Q: What does LDA give for tetragonal In3Ir4Ti (I4/mmm, #139)?
A: The average DOS within approximately ±0.2 eV of the Fermi level is 0.355 states/eV per atom.

Task: estimate the B3LYP result for Te2Se (P63mc) (started as Cmc21) (remark: doubtful: it includes the strain energy of another functional's geometry).
Answer: relative total energy (P63mc phase taken as zero) 0.08 meV/atom

Q: What does r2SCAN give for monoclinic LiO8Sb3 (P21/c, #14)?
A: The CBM effective mass is 0.32 m_0.

Q: What does r2SCAN give for Ti12HfIn3 (Imm2) (at 1.5 GPa)?
A: The atomic volume is 18.0 Å^3/atom.

Q: What does Stillinger-Weber (force field) give for monoclinic Hg6S5Te (C2, #5)?
A: The atomic volume is 26.4 Å^3/atom.

Task: estimate the r2SCAN+rVV10 result for trigonal CCoGaMo (P-3m1, #164).
Answer: atomic volume 11.6 Å^3/atom

Q: What does LDA give for hexagonal C2SiZr (P63mc, #186)?
A: The calculated smallest direct gap is 0.836 eV.

Task: estimate the EAM (force field) result for Fe3Pt2Ni (C2/m).
Answer: bulk elastic modulus 173 GPa

Task: estimate the PET-OMat-S (machine-learned potential) result for Cu7Sn3 (C2/m).
Answer: atomic volume 15.3 Å^3/atom

Task: estimate the r2SCAN result for orthorhombic Ni6TaV (Pmm2, #25) (biaxial ε∥ = +2.4%, (010) plane).
Answer: average DOS within approximately ±0.2 eV of the Fermi level 0.720 states/eV per atom, ΔE vs. the undeformed cell 17.13 meV/atom and average in-plane stress (σxx + σyy)/2 (tensile > 0) 9.763 GPa

Task: estimate the HSE06+D3(BJ) result for trigonal MoNbS6Ti (P3m1, #156).
Answer: atomic volume 17.4 Å^3/atom

Task: estimate the DSH result for trigonal Ag2C2O6Pb (P-3, #147) (with the lattice vectors of CaAg2C2O6).
Answer: calculated band gap Eg 5.28 eV

Task: estimate the PBEsol result for tetragonal H2SSr2 (I4/mmm, #139).
Answer: polycrystalline shear modulus in the Voigt-Reuss-Hill approximation 23.73 GPa, aggregate Young's modulus Y (VRH) 61.02 GPa, C11 112.4 GPa, C12 11.96 GPa and C13 22.02 GPa

Q: What does LDA give for tetragonal O5Sr2Y2 (P4/mmm, #123) (remark: doubtful: it includes the strain energy of another functional's geometry)?
A: The enthalpy of formation is -3.33 eV atom⁻¹.

Task: estimate the PBEsol result for tetragonal Cd2InNaSe4 (I-42m, #121).
Answer: calculated band gap Eg 0.90 eV

Task: estimate the r2SCAN result for tetragonal Sc3Zn4 (I4/mmm, #139).
Answer: C33 132.5 GPa, C44 70.06 GPa, Hill-averaged Poisson ratio 0.234, polycrystalline longitudinal sound velocity 5.265 km s⁻¹, polycrystalline transverse sound velocity 3.103 km s⁻¹ and Debye temperature from elastic constants 391.4 K

Q: What does PET-OMAD-S (machine-learned potential) give for triclinic CuI6Na (P-1, #2) (remark: without LO-TO splitting)?
A: The highest optical phonon frequency at Γ is 225 cm⁻¹.

Q: What does mTASK give for orthorhombic C5H10CdN4O4S2 (P212121, #19) (remark: doubtful)?
A: The CBM effective mass is 6.45 m_0.

Q: What does HSE12 give for tetragonal Cr2FePt9 (P4/mmm, #123)?
A: The calculated band gap Eg is 0.00 eV.

Task: estimate the r2SCAN result for Ag2MgSiSeTe3 (Cm).
Answer: enthalpy of formation -0.39 eV atom⁻¹

Q: What does r2SCAN give for monoclinic HgPb2S6Sn3 (C2/m, #12)?
A: The atomic volume is 25.8 Å^3/atom.

Q: What does MS0 give for tetragonal BeMgP4Pb2 (I-4, #82) (remark: doubtful)?
A: The CBM effective mass is 0.23 m_0.

Q: What does rVV10 give for rhombohedral Li7O6V (R3, #146)?
A: The hole conductivity effective mass (directional harmonic mean) is 1.077 m_0.

Q: What does HSE06 give for tetragonal CrMoO8Sm2 (I-4m2, #119) (+3% strain applied along the [001] axis)?
A: The net magnetic moment μ is 1.00 Bohr magnetons per atom.

Task: estimate the HSE06 result for trigonal MoO6V2 (P-31m, #162) (+3.6% (0001) biaxial strain, out-of-plane dimension fixed).
Answer: largest single-site spin moment (m_max) 1.706 μB

Task: estimate the r2SCAN+rVV10 result for PtNiGeSi (P4mm).
Answer: atomic volume 13.8 Å^3/atom

Q: What does TASK give for a free-standing 2D crystal of HfSe8Ti2Zr?
A: The electron affinity χ is 5.20 eV.

Q: What does PBEsol give for trigonal MgMnO6Te (P312, #149) (remark: not the ground state)?
A: The CBM effective mass is 0.81 m_0.

Q: What does r2SCAN+rVV10 give for PrMo2Si2C (P4/mmm)?
A: The average DOS within approximately ±0.2 eV of the Fermi level is 0.459 states/eV per atom.

Task: estimate the r2SCAN result for Y2CoNi3Si4 (P-4m2) (remark: doubtful: it includes the strain energy of another functional's geometry).
Answer: enthalpy of formation -0.85 eV atom⁻¹

Q: What does SevenNet-l3i5 (machine-learned potential) give for orthorhombic Cd6SSe4Te (C222, #21)?
A: The atomic volume is 30.2 Å^3/atom.

Task: estimate the DD-RSH-CAM result for Be2SSe (I-42d) (-3% biaxial strain in the (100) plane, other dimensions held).
Answer: calculated band gap Eg 3.81 eV